At the r2SCAN level, a Ga atom (bonded to 4 O; 3.79 Å from the defect) at an O vacancy (charge 0; the missing O was bonded to 2 Ga and 1 Zn; nearest metals Zn at 1.6 Å, Ga at 1.8 Å, Ga at 1.8 Å, Zn at 3.2 Å and In at 3.4 Å) in InGaZnO4 (amorphous, quench rate = 270 K/ps) (remark: not checked against measurements; a learned potential made the glass; with the core hole its sign may differ) shows an initial-state Ga 1s binding-energy shift (relative to its element's mean in the defect-free film) of 0.04 eV and an initial-state Ga 1s binding-energy shift (relative to the same atom without the defect) of 0.07 eV.